{"formula": "NH2/δ-Ni2Si(100), Ni-terminated surface (lattice constants c > a > b)", "case": "1.05 nm² cell", "xc": "optB88-vdW//rev-vdW-DF2", "remark": "not checked against measurements; the surface itself rearranges; at best metastable in rev-vdW-DF2; a forced packing, past saturation", "adlayer formation energy per adsorbate at 15.3/nm², with gaseous NH3 and H2 as reference states [eV]": 0.36}
{"formula": "CH3CH(CH3)O-covered Si/Ti-terminated C54-TiSi2(131) (a < b < c setting)", "case": "1.11 nm² cell", "xc": "optB88-vdW//rev-vdW-DF2", "remark": "not checked against measurements", "Ē_f per adsorbate (θ = 0.9 nm⁻², zero of energy: CH4(g), H2O(g), H2(g)) [eV]": 0.01, "Ē_f per adsorbate (θ = 1.8 nm⁻², zero of energy: CH4(g), H2O(g), H2(g)) [eV]": -0.04, "Ē_f per adsorbate (θ = 2.7 nm⁻², zero of energy: CH4(g), H2O(g), H2(g)) [eV]": -0.08, "Ē_f per adsorbate (θ = 3.6 nm⁻², zero of energy: CH4(g), H2O(g), H2(g)) [eV]": 0.11, "Ē_f per adsorbate (θ = 4.5 nm⁻², zero of energy: CH4(g), H2O(g), H2(g)) [eV]": 0.31, "Ē_f per adsorbate (θ = 5.4 nm⁻², zero of energy: CH4(g), H2O(g), H2(g)) [eV]": 0.63}
{"formula": "an adlayer of atomic P on Si-terminated tetragonal MoSi2(112)", "case": "1.24 nm² cell", "xc": "r2SCAN+rVV10//rev-vdW-DF2", "remark": "not checked against measurements; the surface itself rearranges; lies above a mixture of thinner and denser layers in rev-vdW-DF2", "adlayer formation energy per adsorbate at 9.7/nm², with gaseous PH3 and H2 as reference states [eV]": -0.56}
{"formula": "layer of adsorbed OH on Si-terminated TiSi(210) (lattice parameters b < c < a)", "case": "0.97 nm² cell", "xc": "r2SCAN+rVV10//rev-vdW-DF2", "remark": "not checked against measurements; at best metastable in rev-vdW-DF2; lies above a mixture of thinner and denser layers in rev-vdW-DF2", "adlayer formation energy per adsorbate at 12.3/nm², with gaseous H2O and H2 as reference states [eV]": -0.90}